{"compound": "orthorhombic Fe₃Co₂Pt₃Ni₄", "space_group": "Pmm2, No. 25", "system": "Ga_Ni (next to 4 Fe, 2 Ni and 6 Pt), 1/16 substitution", "method": "GAM", "density of states within about 0.4 eV of the Fermi energy [states/eV per atom]": 0.771, "spin polarisation near the Fermi level [%]": -61.69, "M_tot per cell [Bohr magnetons]": 65.88, "maximum local spin moment [Bohr magnetons]": 3.223}
{"compound": "tetragonal In₂TiZnN", "space_group": "P4/mmm, No. 123", "method": "DFT-HSE06", "density of states within about 0.4 eV of the Fermi energy [states/eV per atom]": 0.519}
{"compound": "L12 ScIr3", "space_group": "Pm-3m", "system": "neutral Ir vacancy, 32-atom cell", "method": "DFT-PBEsol", "density of states within about 0.4 eV of the Fermi energy [states/eV per atom]": 0.903}
{"compound": "tetragonal InBi", "space_group": "P4/nmm, No. 129", "method": "OFR2", "density of states within about 0.4 eV of the Fermi energy [states/eV per atom]": 0.327}
{"compound": "monoclinic HfTe₃", "space_group": "P2₁/m, No. 11", "method": "HSE06+D3(BJ)", "density of states within about 0.4 eV of the Fermi energy [states/eV per atom]": 0.244}
{"compound": "tetragonal La₂Rh₄ZnGe₃", "space_group": "P-4m2, No. 115", "system": "Rh_Ge (q = 0) (4-fold site), 30 atoms/cell", "method": "BEEF-vdW", "density of states within about 0.4 eV of the Fermi energy [states/eV per atom]": 0.598}
{"compound": "triclinic Nb₂W₂S₅Se₃", "space_group": "P1, No. 1", "system": "Cl_Se (site 1 of 3), 1/6 substitution", "method": "r²SCAN-L", "density of states within about 0.4 eV of the Fermi energy [states/eV per atom]": 0.429}
{"compound": "orthorhombic MnFe₂Ni₉", "space_group": "Cmmm, No. 65", "system": "Ag_Ni (site 4 of 4), with 5.56% silver", "method": "DFT (LDA)", "density of states within about 0.4 eV of the Fermi energy [states/eV per atom]": 0.878, "spin polarisation near the Fermi level [%]": -35.86, "M_tot per cell [Bohr magnetons]": 28.24, "maximum local spin moment [Bohr magnetons]": 3.345}
{"compound": "orthorhombic Ca₄Pd₄As₃P", "space_group": "Fmm2, No. 42", "method": "DFT-r2SCAN", "density of states within about 0.4 eV of the Fermi energy [states/eV per atom]": 0.432, "enthalpy of mixing ΔH_mix from the P-6m2 end members CaPdAs and CaPdP [meV atom⁻¹]": 0.477}
{"compound": "trigonal FeCo₂", "space_group": "P-3m1, No. 164", "system": "Cu_Fe, 1/12 substitution", "method": "DFT-HSE06", "remark": "doubtful: the run may have ended in a false, metastable or unconverged electronic or spin state", "density of states within about 0.4 eV of the Fermi energy [states/eV per atom]": 0.306, "spin polarisation near the Fermi level [%]": -27.85, "M_tot per cell [Bohr magnetons]": 82.48}
{"compound": "rhombohedral Ca₂LaAl₉", "space_group": "R-3m, No. 166", "method": "DFT-PBEsol", "density of states within about 0.4 eV of the Fermi energy [states/eV per atom]": 0.447}
{"compound": "tetragonal ZrTiZnGa", "space_group": "I-4m2, No. 119", "system": "Sc_Zr, 1/8 substitution", "method": "HSE12s", "density of states within about 0.4 eV of the Fermi energy [states/eV per atom]": 0.587}
{"compound": "Ti5Ta2Pd", "space_group": "Fmm2", "method": "DFT (LDA)", "density of states within about 0.4 eV of the Fermi energy [states/eV per atom]": 1.390}
{"compound": "BaGa", "space_group": "I4/mmm", "system": "neutral C interstitial, 64-atom cell", "method": "SOGGA11", "density of states within about 0.4 eV of the Fermi energy [states/eV per atom]": 0.705}
{"compound": "tetragonal Co₅Se₈", "space_group": "I-4m2, No. 119", "system": "V_Co (q = 0) (6-fold site), 26 atoms/cell", "method": "DFT-PBEsol", "density of states within about 0.4 eV of the Fermi energy [states/eV per atom]": 0.595}
{"compound": "cubic Ni₄AgIn", "space_group": "F-43m, No. 216", "system": "Co_Ni, 1/16 substitution", "method": "DFT-r2SCAN", "density of states within about 0.4 eV of the Fermi energy [states/eV per atom]": 0.886, "spin polarisation near the Fermi level [%]": -43.17, "M_tot per cell [Bohr magnetons]": 8.739, "maximum local spin moment [Bohr magnetons]": 1.987}
{"compound": "D022 TaPd₃", "system": "Au_Pd (site 2 of 2), 1/27 substitution", "method": "HSEsol", "density of states within about 0.4 eV of the Fermi energy [states/eV per atom]": 0.269}
{"compound": "orthorhombic TiNbW₂N₄", "space_group": "Pmm2, No. 25", "system": "V_W (q = 0) (site 1 of 2), 32 atoms/cell", "method": "DFT-PBEsol", "density of states within about 0.4 eV of the Fermi energy [states/eV per atom]": 0.316}
{"compound": "orthorhombic Sr₃Ca₅", "space_group": "Cmmm, No. 65", "method": "DFT-r2SCAN", "density of states within about 0.4 eV of the Fermi energy [states/eV per atom]": 1.116}
{"compound": "orthorhombic ZrIrP", "space_group": "Pnma, No. 62", "method": "r²SCAN+D3(BJ)-ATM+SOC", "density of states within about 0.4 eV of the Fermi energy [states/eV per atom]": 0.234}
{"compound": "tetragonal HfPd₂Ag", "space_group": "P4/mmm, No. 123", "system": "Ta_Hf, 1/8 substitution", "method": "DFT-r2SCAN", "density of states within about 0.4 eV of the Fermi energy [states/eV per atom]": 0.384}
{"compound": "monoclinic MgY₂Cd₄", "space_group": "C2/m, No. 12", "method": "DFT-r2SCAN", "density of states within about 0.4 eV of the Fermi energy [states/eV per atom]": 0.610, "arithmetic mean of the Voigt and Reuss shear moduli [GPa]": 22.94, "Young's modulus E in the Hill approximation [GPa]": 61.01, "Poisson's ratio (Voigt–Reuss–Hill average)": 0.330, "longitudinal wave speed cL in a polycrystal [km s⁻¹]": 3.760, "transverse wave speed cT in a polycrystalline solid [km s⁻¹]": 1.895}
{"compound": "trigonal VMnGaC", "space_group": "P-3m1, No. 164", "method": "DFT-r2SCAN", "density of states within about 0.4 eV of the Fermi energy [states/eV per atom]": 0.464, "spin polarisation near the Fermi level [%]": -22.70, "maximum local spin moment [Bohr magnetons]": 2.522}
{"compound": "trigonal Pd₂P", "space_group": "P31m, No. 157", "system": "Zn_Pd (11-fold site), 1/18 substitution", "method": "DFT-r2SCAN", "remark": "doubtful: this method may have relaxed the cell to another structure than the given one", "density of states within about 0.4 eV of the Fermi energy [states/eV per atom]": 0.462}
{"compound": "monoclinic Sn₄Ge₃Si₃", "space_group": "Cm, No. 8", "system": "Bi_Ge (site 1 of 3), 1/9 substitution", "method": "DFT-HSE06", "density of states within about 0.4 eV of the Fermi energy [states/eV per atom]": 0.147}
{"compound": "orthorhombic La₂Ir₅Ni₅", "space_group": "Pmmm, No. 47", "system": "Co_Ir (next to 4 Ir and 4 Ni), 1/10 substitution", "method": "DFT-PBEsol", "density of states within about 0.4 eV of the Fermi energy [states/eV per atom]": 1.028}
{"compound": "cubic Nb₃V", "space_group": "Fm-3m, No. 225", "system": "Vac_Nb (q = 0) (next to 4 Nb and 4 V), 32 atoms/cell", "method": "DFT (LDA)", "density of states within about 0.4 eV of the Fermi energy [states/eV per atom]": 1.417}
{"compound": "monoclinic Sn₂GeTe₄", "space_group": "C2/m, No. 12", "method": "DFT (LDA)", "density of states within about 0.4 eV of the Fermi energy [states/eV per atom]": 0.386, "arithmetic mean of the Voigt and Reuss shear moduli [GPa]": 16.05, "Young's modulus E in the Hill approximation [GPa]": 42.49, "Poisson's ratio (Voigt–Reuss–Hill average)": 0.324, "longitudinal wave speed cL in a polycrystal [km s⁻¹]": 3.074, "transverse wave speed cT in a polycrystalline solid [km s⁻¹]": 1.569}
{"compound": "triclinic Sr₃Zn₃Al", "space_group": "P-1, No. 2", "system": "Zn_Sr (q = 0) (7-fold site), 28 atoms/cell", "method": "TM", "density of states within about 0.4 eV of the Fermi energy [states/eV per atom]": 0.669}
{"compound": "hexagonal Y₃IrCuNiAl₃", "space_group": "P-6, No. 174", "method": "OFR2", "density of states within about 0.4 eV of the Fermi energy [states/eV per atom]": 0.769, "enthalpy of mixing ΔH_mix from the P-62m end members Y₃IrNi₂Al₃ and Y₃IrCu₂Al₃ [meV atom⁻¹]": -2.931}
{"compound": "orthorhombic CaAuIn₂", "space_group": "Cmcm, No. 63", "system": "Na_Ca, 1/8 substitution", "method": "DFT-PBEsol", "density of states within about 0.4 eV of the Fermi energy [states/eV per atom]": 0.333}
{"compound": "SrLaAuGe", "space_group": "F-43m", "system": "neutral N interstitial, 32-atom cell", "method": "DFT-r2SCAN", "density of states within about 0.4 eV of the Fermi energy [states/eV per atom]": 0.263}